Q: What does HSE06 on r2SCAN geometries give for SiGe (F-43m) with C replacing 3.12% of the Si atoms (7.3×10²⁰ cm⁻³) (ordered alloy, periodic dopants in charge state q = 0, undoped lattice parameters from r2SCAN, w/o SOC) (remark: this method missed its lab check; other states lie between the host-like edges)?
A: The calculated E_g(doped) − E_g(undoped), taken between host-like band edges is 0.001 eV.

Task: estimate the r²SCAN result for heavily sulfur-doped GaN (P63mc, 2.78% of the nitrogen replaced, 1.2×10²¹ dopant atoms/cm³) (neutral dopants in a periodic supercell, undoped r2SCAN lattice parameters, without SOC) (remark: the same calculation in HSE06 missed its lab check).
Answer: calculated E_g(doped) − E_g(undoped), taken between host-like band edges 0.025 eV